Calculated properties

crystal; symmetry; case; method; result; measured
FeRhCu4 intermetallic; No. 38; -; DFT (r2SCAN); volume 12.1 Å³/atom; -
scheelite-type ZrSiO4; -; -; DFT (r2SCAN); lowest optical phonon at the zone centre (negative if imaginary) 200.0 cm⁻¹; -
wurtzite ZnSe; P63mc; +2% uniaxial strain along [1-100]; DFT (r2SCAN); "lattice constant a 4.051 Å; lattice constant c 6.548 Å; density 5.225 g/cm³; mean distance to the nearest neighbour 2.457 Å; shortest distance from Se to its first shell of neighbours 2.457 Å; longest distance from Se to its first shell of neighbours 2.471 Å"; unstrained ZnSe (wurtzite, P63mc): a = 4.003, c = 6.54 Å, density 5.266 g/cm³
ZrTaGa4Al6 intermetallic; No. 121; -; PET-OMat-S (machine-learned potential); "shear modulus (Hill average) 26.21 GPa; Young's modulus (Hill average) 71.44 GPa; highest zone-centre vibration of the computed cell 333.8 cm⁻¹; energy of mixing from TaGa2Al3 and ZrGa2Al3 in the P-4m2 structure 5.787 meV/atom; Poisson's ratio (Hill average) 0.363"; -